| compound | space group | case | method | remark | result |
|---|---|---|---|---|---|
| monoclinic hafnium dioxide | - | defect pair of a S atom occupying an O lattice site and a S atom occupying an O lattice site, charge +1, spin 1/2, on the O site with 3 Hf at a mean 2.08 Å and the O site with 3 Hf at a mean 2.08 Å, about C1 symmetry, nucleus: O with 4 Hf at 2.17 to 2.24 Å, 2.78 Å from the atom with the most spin | PBEsol on HSE06 geometries | this charge is never the stable one; the sign means little, as η is near 1 | ¹⁷O nuclear quadrupole coupling e²Qq/h -0.76 MHz |
| InGaZnO4 (R3m) with W on 4% of the Zn sites (4.9×10²⁰ cm⁻³) | - | crystal with Ga and Zn in separate layers, periodic array of neutral dopants, at the undoped r2SCAN lattice, site symmetry 3m, no spin-orbit coupling | r2SCAN | not checked against measurements | band velocity renormalization v/v_undoped at the Fermi surface (corrected for Brillouin-zone folding) 1.01; unfolded spectral weight at the Fermi wave vector kF 97 %; site-projected band weight on W (Fermi surface) 0.3 %; band weight on replaced host atom (undoped, at FS) 0.3 % |
| amorphous Ga2O3 | - | reaction Ga-O + H2 → Ga-H + H-O of one molecule with one Ga-O bond, at one 1.84 Å bond picked as typical, with the attacked Ga bonded to 5 O, and the leaving O to 3 Ga at angles of 99° and 129° to the bond | r2SCAN+rVV10 | not checked against measurements; a learned potential made the glass; the search is unsure in glasses with a metal | initial-state energy (molecule next to the bond) referenced to the free gas and the bare glass 0.03 eV |
| Ta2N | P-31m | Y migration by the vacancy mechanism, on Ta's site, paired with a vacancy of Ta | optB86b-vdW on r2SCAN geometries | not checked against measurements; activation energies built on it missed their lab check | migration barrier within the (001) plane 3.56 eV; upper bound on the 3D migration barrier 4.11 eV; energy of the highest solute–vacancy exchange transition state above the lowest-energy solute–vacancy pair 2.31 eV |